Calculations on the reaction HF + SiF₃(Si(GeH₃)(SiH₃)₂) → SiF₄ + SiH(GeH₃)(SiH₃)₂ in aqueous solution (undissociated molecules at 1 mol/L in pure water, no explicit solvent) with r²SCAN-D4/SMD//B3LYP-D4 (remark: checked against only a few measurements; the continuum hydrates HF too weakly) yield a free-energy change ΔG from reactants to products at 25 °C of -117.5 kJ mol⁻¹. With r²SCAN-D4/SMD//B3LYP-D4, we obtain for the solution-phase reaction Si(OH)₂(CH₃)(OSiH₃) + NH₂OH → CH₄ + Si(OH)₂(ONH₂)(OSiH₃) (solvent: water) (undissociated molecules at 1 mol/L in pure water, no explicit solvent) (remark: checked against only a few measurements) a free-energy change ΔG from reactants to products at 25 °C of -90.6 kJ mol⁻¹. With DLPNO-CCSD(T)/CBS//B3LYP-D4 plus ωB97M-V/SMD solvation, we obtain for the solution-phase reaction HF + SiF₃(SiF₃) → SiHF₃ + SiF₄ (solvent: water) (undissociated molecules at 1 mol/L in pure water, no explicit solvent) (remark: checked against only a few measurements; the continuum hydrates HF too weakly) a free-energy change ΔG from reactants to products at 25 °C of -169.9 kJ mol⁻¹. Calculations on the aqueous reaction H2O + Cd(OH)(TeH)(H2O)2 → Cd(OH)2(H2O)2 + TeH2 (undissociated molecules at 1 mol/L in pure water, no explicit solvent) with PBE0-D3(BJ)/SMD//B3LYP-D4 (remark: checked against only a few measurements) yield a free-energy change ΔG from reactants to products at 25 °C of 109.5 kJ mol⁻¹. With DLPNO-CCSD(T)/CBS//B3LYP-D4 plus ωB97M-V/SMD solvation, we obtain for the aqueous reaction Si(CH3)2(OSiH3)(C(CH3)3) + H3PO4 → Si(CH3)2(C(CH3)3)(OP(O)(OH)2) + SiH3(OH) (undissociated molecules at 1 mol/L in pure water, no explicit solvent) (remark: checked against only a few measurements) a free-energy change ΔG from reactants to products at 25 °C of -0.9 kJ mol⁻¹. Calculations on the aqueous reaction SiF3(NHSiF3) + H3PO4 → SiF3(NH2) + SiF3(OP(O)(OH)2) (undissociated molecules at 1 mol/L in pure water, no explicit solvent) with r²SCAN-D4/SMD//B3LYP-D4 (remark: checked against only a few measurements) yield a free-energy change ΔG from reactants to products at 25 °C of -29.0 kJ mol⁻¹.